Computed values

At the r²SCAN with semicore states level, an O atom (bonded to 2 In and 1 Ga at 1.79 to 2.09 Å) in amorphous In-Ga-Zn-O (In:Ga:Zn = 2:1:2) (melt-quench model no. 4, without defects) (remark: such values missed their lab check; a learned potential made the glass) shows a ¹⁷O C_Q of 5.20 MHz.
According to HSE06 on r²SCAN geometries, an O atom (bonded to 2 In and 1 Ga; 3.81 Å from the defect) at an O vacancy (charge 0; the missing O was bonded to 3 In and 1 Ga; nearest metals Ga at 1.7 Å, In at 2.2 Å, In at 2.5 Å, In at 2.6 Å and Zn at 3.1 Å) in amorphous In-Ga-Zn-O (In:Ga:Zn = 1:3:2) (remark: such values missed their lab check; a learned potential made the glass) has a ¹⁷O C_Q of 4.80 MHz.
According to LAK + Boltzmann transport with a constant relaxation time, LaAl4 (No. 139) (r2SCAN lattice parameters and atomic positions) (remark: the same calculation in r2SCAN missed its lab check on Hall coefficients for a constant mean free path) has a 295 K ordinary Hall coeff. (low field, B along a, − for electrons, + for holes) of 3.55 ×10⁻¹⁰ m³/C, a 295 K low-field ordinary Hall coefficient (B along c, electrons negative, holes positive) of 6.43 ×10⁻¹⁰ m³/C and an ordinary Hall coefficient R_0 in the weak-field limit at 295 K, averaged over directions (negative for electron-like carriers) of 4.51 ×10⁻¹⁰ m³/C.
According to transition-state theory on r²SCAN+rVV10, a single adsorbed molybdenum atom on (110)-oriented copper strained 1.5% in biaxial tension (remark: not checked against measurements; the adatom is metastable, as it's lower once it enters or rearranges the surface) has an adatom hop rate per path along the second-easiest diffusion direction at 25 °C of 6.8e-10 s⁻¹, an adatom hop rate per path along the second-easiest diffusion direction at 100 °C of 1.5e-05 s⁻¹, an adatom hop rate per path along the second-easiest diffusion direction at 250 °C of 1.4 s⁻¹ and an adatom hop rate per path along the second-easiest diffusion direction at 400 °C of 790 s⁻¹.